- an As vacancy near the interface of pseudomorphic Al0.25Ga0.75As on GaAs(001), 9.2 Å into the GaAs from interface 1, at a site bonded to 4 Ga: TASK (remark: one site in one model; the same calculation in HSE06 missed its lab check) transition level above valence band of GaAs (+1/-1) 0.63 eV
- interstitial O near the interface of Al2O3 on Ga-terminated GaAs(001), 2.4 Å into the GaAs from interface 2, the lower cation-terminated (001) face of GaAs against Al2O3, bonded to 1 As + 1 Ga at charge 0, bonded to 4 Ga at charge -2: TASK (remark: one site in one model; one charge is only metastable; its depth differs with its charge; the same calculation in HSE06 missed its lab check) transition level above valence band of GaAs (0/-1) 2.93 eV
- an As vacancy near the interface of HfO2 on Ga-terminated GaAs(001), 4.7 Å into the GaAs from interface 1, the upper cation-terminated (001) face of GaAs against HfO2, at a site bonded to 4 Ga: HSE06 (remark: one site in one model; a metastable level; this method missed its lab check) transition level above valence band of GaAs (+1/0) 0.70 eV, transition level below conduction band of GaAs (+1/0) 0.55 eV, transition level above valence band of amorphous HfO2 (+1/0) 2.86 eV, transition level below conduction band of amorphous HfO2 (+1/0) 2.69 eV
- a P vacancy near the interface of pseudomorphic In0.5Ga0.5P on GaAs(001), 6.3 Å into the In0.5Ga0.5P from interface 1, at a site bonded to 2 Ga + 2 In: r2SCAN (remark: one site in one model; one charge is only metastable; the same calculation in HSE06 missed its lab check) transition level above valence band of GaAs (-1/-2) 1.03 eV